Simulation summary

TiAs2 (titanium diarsenide) (Pnnm) by r²SCAN -> free-carrier plasma frequency 1.7 eV, rms electron speed at EF 0.35 ×10⁶ m/s, logarithmic average phonon frequency ω_log 20 meV, α²F(ω)/ω-weighted RMS phonon energy 24 meV, EPC constant λ × second moment of the phonon energy ⟨ω²⟩ 110 meV², phonon energy at which the cumulative electron-phonon coupling λ(ω) reaches half its total 20 meV
Zr3GeO8 (I-42m) by r²SCAN (remark: signs depend on the cell's orientation) -> e14 2.24 C/m², e36 0.62 C/m²
SrCF (C2/m) by r²SCAN (remark: without LO-TO splitting) -> maximum zone-center phonon frequency (no LO-TO splitting) 1930 cm-1
CaF2 (calcium difluoride) (P42/mnm) by r²SCAN -> static dielectric constant 6.3 [lab value: CaF2 (fluorite, Fm-3m): static permittivity = 6.81 (at 1 MHz)]